| Formula | Space group | System | Functional | Remark | Result |
|---|---|---|---|---|---|
| diamond cubic elemental tin | - | +3% isotropic strain within the (001) plane | r²SCAN | - | DOS within ~0.2 eV of EF 0.050 states/eV per atom; strain energy 12.80 meV per atom; ⟨σ∥⟩ (tension positive) 1.822 GPa |
| Al-Ti compound Al2Ti | Immm | cell parameters taken from Al2Cu | LDA (VWN)+SOC | - | DOS within ~0.2 eV of EF 1.173 states/eV per atom; average electron speed at the Fermi level 2.713 10⁵ m/s |
| CsCl-type NiGa | - | cell parameters taken from NiAl | GGA-PBE | - | DOS within ~0.2 eV of EF 0.430 states/eV per atom; average electron speed at the Fermi level 7.021 10⁵ m/s; largest on-site spin moment 0.000 μB |
| Sb2GaP2As | I-4m2 | - | PBE+D3(BJ) | - | DOS within ~0.2 eV of EF 0.243 states/eV per atom |
| AgAlSi (silver aluminum silicide) | P4/nmm | - | r²SCAN | - | DOS within ~0.2 eV of EF 0.219 states/eV per atom; directionally averaged bare plasma frequency 4.500 eV; Drude ħω_p (ab-plane component) 4.959 eV; mean ρ0 × λ over crystal directions 19.93 10⁻¹⁶ Ω m²; ab-plane ρ × λ 16.41 10⁻¹⁶ Ω m²; (ρλ)_c 34.89 10⁻¹⁶ Ω m² |
| NaCl-type lanthanum monoantimonide | - | - | DFT-LDA | doubtful | DOS within ~0.2 eV of EF 0.166 states/eV per atom |
| NiAgAl | I4mm | - | GGA-PBE | - | DOS within ~0.2 eV of EF 0.388 states/eV per atom; average electron speed at the Fermi level 7.269 10⁵ m/s |
| fluorite-type lutetium dihydride | Fm-3m | - | AM05 | - | DOS within ~0.2 eV of EF 0.191 states/eV per atom; average electron speed at the Fermi level 7.239 10⁵ m/s |